Calculated properties

formula; symmetry; system; theory; remark; fault energy per unit area [mJ/m²]
ZrC; Fm-3m; coherent twin boundary through the cations on (111); RPBE on r²SCAN geometries; not checked against measurements; 694
boron nitride; F-43m; antiphase domain boundary on (110), after sliding sideways from the ideal structure, under 3% tensile strain along the plane's normal, counting the work against that constant stress; r²SCAN; not checked against measurements; 5973
InP; P63mc; inclusion of four cubically stacked layers on (0001), both faces together; HSE06 on r²SCAN geometries; not checked against measurements; -36.5
silicon carbide; F-43m; coherent (111) twin boundary, a rotation twin; HSE06 on r²SCAN geometries; not checked against measurements; -6.4
Zr; P63/mmc; I2 stacking fault on (0001), under 2% compressive biaxial strain in the plane; RPBE on r²SCAN geometries; not checked against measurements; 216
gallium nitride; P63mc; inversion boundary (IDB* model) with (10-10) boundary plane, with 2×10²⁰ free holes per cm³; r²SCAN; not checked against measurements; 323
aluminum nitride; P63mc; T2-type planar fault (I3) lying on (0001); PBEsol on r²SCAN geometries; not checked against measurements; 193
cadmium sulfide; F-43m; intrinsic-type stacking fault on the (111) plane; LDA on r²SCAN geometries; -; -4.4